DFT results

Within r2SCAN, Al (space group Fm-3m, #225) (shear plane (111), shear direction [1-10], remaining stresses zero) is found to have a shear modulus (at small strain) of 41 GPa.

Within harmonic transition-state theory on optB88-vdW//rev-vdW-DF2, the elementary step NH2N* + * → NH2* + N* on Rh(211) (remark: the same calculation in rev-vdW-DF2 missed its lab check on barriers) is found to have a log10 of the forward rate constant in s⁻¹ (200 °C) of 8.3, a log10 of the forward rate constant in s⁻¹ (300 °C) of 9.0, a log10 of the forward rate constant in s⁻¹ (400 °C) of 9.4 and a log10 of the backward rate constant in s⁻¹ (300 °C, per site at unit coverages) of -5.0.

the gas-phase dissociative ionization e⁻ + Si(iBu)F2 → SiF2 + iBu⁺ (rearranged) + 2 e⁻ was studied in PBE0-D3(BJ)//ωB97X-D3(BJ) (remark: not checked against measurements), where its thermochemical threshold energy at 0 K equals 8.23 eV.

complex formation in water (HO2⁻ + [Bi(H2O)8]³⁺ ⇌ [Bi(H2O2)(OH)(H2O)4]²⁺ + 3 H2O) (ligand, in any protonation state: peroxide) was studied in ωB97M-V/SMD//B3LYP-D4 with no outer waters (remark: this method missed its lab check; the method's mean absolute error on like measurements is 8.1 log units), where its log10 of the binding constant at 25 °C equals 18.1 and its standard Gibbs energy of reaction at 25 °C equals -103.1 kJ/mol.